compound & symmetry & system & experiment & theory & remark & result \\
\hline
Zr$_2$CAl MAX phase(10$\bar{1}$0) surface & - & 8.5 Å film & - & DFT (r2SCAN) & - & E$_{surf}$ 2.22 J/m^2 \\
PtCu(10$\bar{1}$1) surface & R$\bar{3}$m, no. 166 & 6.9 Å film & - & DFT-PBE & doubtful: it includes the strain energy of another functional's geometry & E$_{surf}$ 1.94 J/m^2 \\
ordered PbSe$_{0.5}$Te$_{0.5}$(110) surface & P4mm, no. 99 & 6.3 Å film & - & DFT (r2SCAN) & - & electron affinity χ 3.25 eV \\
NbW$_2$CN$_2$ & Cm, no. 8 & substitutional Ta on the Nb site (Ta$_{Nb}$), 25% Ta & - & DFT-PBEsol & - & lattice constant a 7.568 Å; b lattice parameter 2.900 Å; c 5.780 Å; average distance from the impurity site to the 6 nearest atoms 2.198 Å; relative variation of the volume per atom 0.045 % \\
BN & - & atomically thin sheet & - & hybrid DFT (HSE06) & - & theoretical VBM–CBM gap 5.64 eV \\
Li$_2$SiO$_3$ & Cmc2$_1$, no. 36 & neutral vacant Li site (Va$_{Li}$), 48-atom cell & - & DFT (LDA) & - & theoretical maximum bandgap in the neighbourhood of the Fermi energy 5.337 eV; theoretical energy gap between occupied and unoccupied states 0.000 eV \\
akimotoite (MgSiO$_3$) & - & (11$\bar{2}$0) surface plane, 4.7 Å film & - & HSE06@PBE & - & electron affinity χ 2.31 eV \\
InN(11$\bar{2}$0) surface & - & 7.1 Å film & - & PBE+rVV10L & - & VBM depth below vacuum 5.39 eV \\
Ti$_4$CrWN$_6$ & C2/m, no. 12 & - & - & DFT-PBE & - & formation energy -1.22 eV atom⁻¹ \\
Ir3Rh & I4/mmm & (100) surface, 5.7 Å film & - & DFT-PBEsol & - & theoretical VBM–CBM gap 0.00 eV \\
Ni & Fm-3m & (110) surface, 8.6 Å film & Ni (Fm-3m): mean surface energy 1.86 J/m² (in ultra high vacuum or helium) & DFT-PBEsol & - & E$_{surf}$ 2.74 J/m^2 \\
Mg$_5$ZnCdSe$_7$ & Imm2, no. 44 & - & - & DFT-PBEsol & doubtful: the gap is so narrow that the bands may be inverted & effective mass of electrons 0.36 mₑ \\
TiTaAl$_4$ & Amm2, no. 38 & substitutional Ga on the Al site (Ga$_{Al}$) (site 2 of 4), 1 in 24 & - & DFT-PBEsol & - & DOS within ~0.4 eV of E$_F$ 0.433 states/eV per atom \\
W2Se3Te & Pmn21 & sheet, 2 layers & - & HSE06@PBE & doubtful & VBM depth below vacuum 4.54 eV \\
MgSn$_3$O$_4$ & Amm2, no. 38 & atomically thin sheet, 2 layers & - & LAK & - & theoretical VBM–CBM gap 1.70 eV \\
TiN(110) surface & - & 10.5 Å film & - & DFT-PBE & - & E$_{surf}$ 2.64 J/m^2 \\